First-principles data

We ran DD-PBE0 on HSE06 geometries on the Hf–N complex (Hf$_\text{Al}$–N$_\text{O}$) in theta-alumina (charge -1, spin 1/2, on the Al site with 6 O at a mean 1.93 Å and the O site with 4 Al at a mean 1.93 Å, about Cs symmetry, nucleus: Al with 6 O at 1.80 to 1.97 Å, 3.06 Å from the atom with the most spin, mean of 2 alike) and found that its ²⁷Al C$_{Q}$ is -4.92 MHz and its ∫(ρ↑ − ρ↓) dV over the atom's Voronoi cell is 0.009 electrons.
When the Ga–vacancy complex (Ga$_\text{Al}$–V$_\text{N}$) in w-aluminum nitride (charge +2, spin 1/2, about Cs symmetry, nucleus: Al with 4 N at 1.88 to 1.89 Å, 3.13 Å from the atom with the most spin) is calculated with r2SCAN on HSE06 geometries, the ²⁷Al C$_{Q}$ is 0.75 MHz and the ∫(ρ↑ − ρ↓) dV over the atom's Voronoi cell is 0.002 electrons.